dissociation of adsorbed CH$_3$CH$_2$I into adsorbed CH$_3$CHI and H on Mo(110) by harmonic transition-state theory on RPBE//rev-vdW-DF2 (remark: the path may rise further; only an estimate, as no saddle converged; a reactant or product has no intact minimum; further bonds break past the saddle) → log10 of the forward rate constant in s⁻¹ (200 °C) 5.2, log10 of the forward rate constant in s⁻¹ (300 °C) 6.3, log10 of the forward rate constant in s⁻¹ (400 °C) 7.0, log10 of the reaction probability per collision from the gas (300 °C) -5.3